Simulation summary

* atomic argon (one atom) on free-standing pristine ML 1H-WSe$_{2}$: rev-vdW-DF2 on r²SCAN+rVV10 geometries (remark: r2SCAN+rVV10 missed its lab check on the few such cases measured; bonds of the sheet break open; new bonds form within the sheet) energy change from the free gas to the well inside the opening 9.73 eV
* one N2 molecule on free-standing monolayer 1H-MoS2 with a hole of one ring (three Mo and three S columns): r²SCAN+rVV10 (remark: r2SCAN+rVV10 missed its lab check on the few such cases measured; the empty sheet may be in a higher spin state; one such state, which may not be the lowest) energy relative to the free gas when chemisorbed -0.94 eV
* single H$_{2}$S molecule on suspended graphene with one H-terminated nanopore (ten atoms of two adjacent rings missing, one H on each of 8 rim atoms): r²SCAN+rVV10 (remark: r2SCAN+rVV10 missed its lab check on the few such cases measured; a lower path may be missing) potential energy at the permeation saddle point relative to infinite gas–sheet separation 0.35 eV, ΔE‡ for passage through the sheet from the physisorption well 0.62 eV
* one He atom on free-standing monolayer 1H-MoSe$_{2}$ with O in place of one Se of the upper face: RPBE-D3(0) on r²SCAN+rVV10 geometries (remark: r2SCAN+rVV10 missed its lab check on the few such cases measured; partly strain, at r2SCAN+rVV10's lattice constant) potential energy at the permeation saddle point relative to infinite gas–sheet separation 4.91 eV, permeation barrier measured from the upper-side physisorbed state 4.95 eV